| Compound | Symmetry | Case | Theory | Result |
|---|---|---|---|---|
| ZrTi$_2$ZnIn$_2$ | I4/mmm | - | r2SCAN | formation energy from the elements -0.28 eV/atom |
| ordered Mg$_{0.5}$Hg$_{0.5}$Se | I$\bar{4}$2d | +2% [001] uniaxial strain, lateral dimensions fixed | PET-OMat-S (machine-learned potential) | lowest q = 0 optical phonon frequency ν$_{opt}$ (minus sign if imaginary) 31.15 cm⁻¹ |
| In$_2$AlGaTe$_3$Se | Cm | - | MS0 | theoretical E$_{gap}$ 0.47 eV |
| Al$_4$BAs$_5$ | R3m | - | PET-OMAD-S (machine-learned potential) | V/N 21.1 Å³/atom |
| Ti$_2$Ag$_2$InGa | P$\bar{6}$m2 | - | SCAN | DOS within ~0.2 eV of E$_F$ 0.852 states/eV per atom |
| HfTiZrS6 | Cm, no. 8 | - | optB88-vdW | formation energy from the elements -1.77 eV/atom |
| KHBrI | Pm | - | MVS | average electron effective mass 0.42 m₀ |
| cadmium orthosilicate (Cd$_2$SiO$_4$) | I4/mmm | - | vdW-DF3-opt2 | lowest q = 0 optical phonon frequency ν$_{opt}$ (minus sign if imaginary) 96.97 cm⁻¹ |
| CdHg$_2$ZnTe$_3$S | Cm | - | MACE-MPA-0 (machine-learned potential) | Voigt–Reuss–Hill shear modulus 15.02 GPa; aggregate Young's modulus Y (VRH) 39.91 GPa; max. Γ phonon freq. (computed cell) 227.6 cm⁻¹; alloy formation enthalpy from the Cm parent compounds CdHg$_2$ZnTe$_4$ and CdHg$_2$ZnS$_4$ 21.53 meV atom⁻¹; Poisson's ratio (Voigt–Reuss–Hill average) 0.329; longitudinal acoustic velocity (polycrystalline average) 3.042 km/s |
| Hf2ZrSeTe5 | P3m1 | at 4 GPa | HISS+SOC | DOS within ~0.2 eV of E$_F$ 0.159 states/eV per atom |
| BaMgAlSn2 | I-4m2 | - | HSE06 | formation energy from the elements -0.42 eV/atom |
| Hf2GeS4Se2 | Cm | -1% uniaxial strain along [010] | LDA | V/N 21.6 Å³/atom |
| Cs$_2$WO$_2$S$_2$ | C2/c | - | PBEsol | Debye temperature from elastic constants 121.3 K |
| V4ZnC2P | P-6m2 | - | r2SCAN+D3(BJ)-ATM | theoretical E$_{gap}$ 0.00 eV |
| KNaPb$_2$Br$_6$ | R3 | uniaxial [1$\bar{1}$00] strain of +2.4% | PBEsol | strain energy 0.767 meV atom⁻¹; axial stress under uniaxial loading (tensile positive) 0.296 GPa |
| BaRuNiAs2 | I-4m2 | - | PBEsol+DMFT | largest lasting magnetic moment of any d shell in the paramagnetic regime 0.154 Bohr magnetons; largest equal-time local magnetic moment of any d shell 1.496 Bohr magnetons; quasiparticle mass enhancement factor m*/m$_b$ 1.204 |